According to r2SCAN+rVV10 shifted to the HSE06 gap, ClCs3F2 in P-3m1 has an ordinary refractive index at 589 nm of 1.59 and a refractive index for 589 nm light polarised parallel to the c-axis of 1.60.
According to r2SCAN+rVV10 shifted to the HSE06 gap, BrGdH2O2 in P2_1/m has a n(589 nm) for E ⊥ bc of 1.89, a refractive index nb at 589 nm of 1.93 and a refractive index for 589 nm light polarised parallel to the c-axis of 1.95.
According to r2SCAN shifted to the HSE06 gap, BiLaO4 in P2_1/c has a refractive index nb at 589 nm of 2.37, a n(589 nm) at 35° from the a axis of 2.37 and a refractive index (589 nm, 44° from c) of 2.46.
According to r2SCAN shifted to the HSE06 gap, La3N5O2Ta2 in I4/mmm has an ordinary refractive index at 589 nm of 3.03 and a refractive index for 589 nm light polarised parallel to the c-axis of 2.87.